compound  symmetry  system  theory  remark  result
C15 SrPd2  -  -  PBEsol  without LO-TO splitting  highest phonon wavenumber at q = 0 (without LO–TO splitting) 221 cm^-1
ordered InP0.5As0.5  P-4m2  +1.5% biaxial strain in the (001) plane  GFN1-xTB (tight binding)  -  min. optical phonon freq. at Γ (imag. as negative) 36.76 cm^-1
ordered Sc0.4In0.2Al0.4N  C2/m  -  r²SCAN  doubtful  hole effective mass (harmonic mean over directions) 0.702 mₑ
zirconium tribromide  P6_3/mcm  +1.6% biaxial strain in the (11-20) plane  PBE+D3(BJ)  -  atomic volume 30.9 Å³ per atom